Calculated properties

HSE06-D3(BJ)//r2SCAN+rVV10 predicts that the etch step Cl2(g) → Cl (on 1 Hf and 1 O) + Cl (on 1 Hf) (Cl2 breaking its Cl-Cl bond) on clean monoclinic HfO2(-111) surface (periodic surface cell, 1.31 nm² in area) (remark: not checked against measurements) has an adsorption energy of the unreacted molecule (negative = exothermic) of -0.66 eV and a ΔE_rxn (separated reactants → product) of -0.99 eV. HSE06-D3(BJ)//r2SCAN+rVV10 with a ωB97M-V cluster correction gives the etch step (*O)SiF3 + CF4(g) → *OCF3 + SiF4(g) (CF4 breaking the last Si-O back bond; once the site has reacted with 2 HF) on (101)-oriented α-cristobalite SiO2 with 4.9 single surface silanol groups per square nanometer (simulation box with 1.63 nm² in-plane area) (remark: not checked against measurements) an adsorption energy of the pre-reaction complex (negative if exothermic) of -0.18 eV, an overall reaction energy (isolated reactants to isolated products) of 0.03 eV, an energy of reaction from infinitely separated reactants to surface-bound products prior to desorption of -0.10 eV and a desorption energy E_des of the volatile product of 0.13 eV. HSE06-D3(BJ)//r2SCAN+rVV10 predicts that the reaction H2S(g) → SH* + H* (dissociative adsorption) at neighbouring atoms of two dimers in one row (bare Si and bare Si) on clean Si(001)-2×1 (2.36 nm² cell) (remark: not checked against measurements) has a precursor-state adsorption energy before reaction (negative = bound) of -0.67 eV and a reaction energy ΔE, separated reactants → product of -2.43 eV. ωB97M-V//r2SCAN+rVV10 gives the reaction Ru(chd)(CO)3 → Ru(chd)(CO)2* + CO (neutral ligand's displacement; chd = 1,3-cyclohexadiene) on hydroxylated (0001) surface of α-Al2O3 with a bridging OH density of 15.3 nm⁻² (slab model with a 1.37 nm² lateral cell) (remark: not checked against measurements) a precursor-state adsorption energy before reaction (negative = bound) of -0.80 eV, a reaction energy ΔE, separated reactants → separated products of 1.16 eV, a ΔE_rxn from the separated reactants to the separated products, at the most favourable site found of 0.28 eV, an E_rxn with the gaseous product still adsorbed, relative to the separated reactants of 0.91 eV and a desorption energy of the gas-phase product of 0.24 eV. RPBE//r2SCAN+rVV10 gives the reaction H(g) + NH2* → NH* + H2(g) (abstraction by a radical) at a surface Si atom on otherwise H-covered 4H-SiC(11-20) (a neighbouring C bears H, 1.07 nm² cell) (remark: not checked against measurements) a precursor-state adsorption energy before reaction (negative = bound) of 0.09 eV, a reaction energy ΔE, separated reactants → separated products of 0.01 eV, an E_rxn with the gaseous product still adsorbed, relative to the separated reactants of 0.03 eV and a desorption energy of the gas-phase product of -0.02 eV. RPBE//r2SCAN+rVV10 predicts that the reaction C2H2(g) → C2H2* (addition to dangling bonds; one C atom bonds to each site) at the two atoms of one dimer (bare Ge and bare Ge) on otherwise H-covered Si(001)-2×1 (2.36 nm² cell) (remark: not checked against measurements) has a precursor-state adsorption energy before reaction (negative = bound) of -0.03 eV and a reaction energy ΔE, separated reactants → product of -1.43 eV. RPBE//r2SCAN+rVV10 predicts that the etch step *TiF + HF(g) → *TiF-F + H (on 1 O) (HF splitting its H-F bond; once the site has reacted with 1 HF) on bare tetragonal SrTiO3(001), TiO2-ended (1.21 nm² cell) (remark: not checked against measurements) has an adsorption energy of the unreacted molecule (negative = exothermic) of -0.40 eV. ωB97M-V//r2SCAN+rVV10 gives the reaction O-H* + Hf(NEtMe)4 → O-Hf(NEtMe)3* + HNEtMe (first ligand exchange) on hydroxylated monoclinic ZrO2(-111), with 2.3 terminal OH, 2.3 bridging OH and 2.3 H2O per nm² (slab model with a 1.33 nm² lateral cell) (remark: not checked against measurements; other bonds change too) a precursor-state adsorption energy before reaction (negative = bound) of -1.55 eV. r2SCAN+rVV10 gives the ligand transfer F* + HI → I* + HF, which hands I to a top Ga atom (originally bonded to 3 F and 2 O) on fluorinated β-Ga2O3(010), with 11.6 F per nm² (1.37 nm² cell) (remark: not checked against measurements; the surface is metastable, as it has a lower form) an adsorption energy of the unreacted molecule (negative = exothermic) of -0.77 eV, an energy change from the separated reactants to the products as adsorbed, desorption not included of -1.34 eV and a reaction energy with the surface in its lowest-energy configuration found, separated reactants to separated products of -0.74 eV. RPBE//r2SCAN+rVV10 gives the etch step (*Ge)3GeH + HBr(g) → (*Ge)3GeBr + H2(g) (HBr replacing H) on H-terminated Ge(111) (one H per surface Ge atom) (simulation box with 1.25 nm² in-plane area) (remark: not checked against measurements) an adsorption energy of the pre-reaction complex (negative if exothermic) of 0.05 eV, an overall reaction energy (isolated reactants to isolated products) of -0.71 eV, an energy of reaction from infinitely separated reactants to surface-bound products prior to desorption of -0.71 eV and a desorption energy E_des of the volatile product of 0.00 eV. RPBE//r2SCAN+rVV10 gives the ligand transfer F* + Al(CH3)3 → CH3* + AlF(CH3)2, which hands CH3 to a top Li atom (originally bonded to 5 F) on LiF surface with (100) orientation (periodic surface cell, 1.18 nm² in area) (remark: not checked against measurements) an adsorption energy of the unreacted molecule (negative = exothermic) of -0.18 eV. HSE06-D3(BJ)//r2SCAN+rVV10 with a ωB97M-V cluster correction predicts that the etch step (*N)2(*NH)SiH + HF(g) → (*N)2SiHF···*NH2 (HF adding across the Si-N back bond (to *NH)) on β-Si3N4(0001) with 6.0 NH2 and 6.0 NH per nm² (1.50 nm² cell) (remark: not checked against measurements) has an adsorption energy of the pre-reaction complex (negative if exothermic) of -0.71 eV and a ΔE (separated reactants → product) of 0.07 eV.